First-principles data

monoclinic hafnia (P2₁/c), phosphorus atom occupying an oxygen lattice site (PO), +1 charge state, on the oxygen site with 3 hafnium neighbors between 2.04 and 2.14 Å
functional: r2SCAN
remark: such values missed their lab check, which had only other elements; the frozen core may make Hf's shifts 10 to 20% too large
initial-state ΔEB(Hf 4f), defective minus perfect crystal, for a single atom 2.3 Å from the defect centre (lower signed value of 2 site types there): -0.02 eV
initial-state ΔEB(Hf 4f) w.r.t. perfect crystal (one atom at r = 2.3 Å from defect center, higher-valued of 2 site types at this r): 0.10 eV
Hf 4f EB(defective) − EB(pristine) in the initial-state picture for an atom 2.7 Å from the defect centre: 0.44 eV
Hf 4f EB(defective) − EB(pristine) in the initial-state picture for an atom 3.2 Å from the defect centre: 0.14 eV